Ti₆PdPb (Pm3̄); mBEEF (remark: doubtful: the average over energy may be far from the value at the Fermi level itself, and can even change the other way); density of states within about 0.2 eV of the Fermi level 0.953 states/eV per atom